Computed values

When ZnEt2 adsorbed on bare Cu(111) (intact molecule, surface coverage 0.67 nm^-2) is calculated with rev-vdW-DF2 (remark: at best metastable, as a reacted form is lower in r2SCAN+rVV10), the minimum Zn-Cu distance between adsorbate Zn and surface Cu is 2.53 angstrom.